At the r2SCAN level, In2O3 (Ia-3) with B on 3.12% of the In sites (9.5×10²⁰ cm⁻³) (periodic array of neutral dopants, site beside 6 O, at the undoped r2SCAN lattice, site symmetry 1, no spin-orbit coupling) (remark: not checked against measurements; another form is close in energy, and other methods may prefer it) shows a theoretical average energy of the dopant-induced band in the gap above Ev of 0.20 eV, a theoretical lowest energy of the dopant-induced band in the gap, referenced to the top of the valence band of 0.04 eV, a theoretical upper limit of the impurity-induced band of gap states above the valence band maximum (VBM) of 0.35 eV, an occupancy of the in-gap impurity band of 100 %, a weight of the in-gap impurity states on the B site of 0.0 % and a percentage of the dopant-induced band in the gap residing on the atoms next to boron of 49 %. At the ωB97X-D3(BJ) level, the gas-phase ligand exchange RuF5 + SiH(CH3)3 → RuHF4 + SiF(CH3)3 shows a length of the first reactant's ruthenium–fluorine bond undergoing reaction of 1.83 Å, a Mayer bond order (MBO) of the reactive Ru–F bond in the first reactant of 0.89, a q_Hirshfeld(Ru) in the first reactant of 1.02 e, a d(Si–H) of the reacting bond in the second reactant of 1.49 Å, a Mayer bond order of the reacting Si-H bond in the second reactant of 0.94 and a Hirshfeld charge on Si in the second reactant of 0.36 e.